Simulation summary

MgZnO2 [R3m], (10-10) plane strained biaxially by +3.6% | r²SCAN | average volume per atom: 12 Å³ per atom